{"formula": "ordered Si0.5Ge0.5", "sg": "No. 51", "case": "(001) surface, H-terminated 16.5 Å slab", "xc": "DFT-LDA", "nucleus-to-nucleus film thickness excluding hydrogen atoms [Å]": 15.00, "d_min (non-H atoms only) [Å]": 2.351}
{"formula": "4H-Ge", "sg": "P63/mmc", "case": "(0001) surface, 20.0 Å film, hydrogen-capped", "xc": "DFT (PBE)", "nucleus-to-nucleus film thickness excluding hydrogen atoms [Å]": 17.36, "d_min (non-H atoms only) [Å]": 2.476}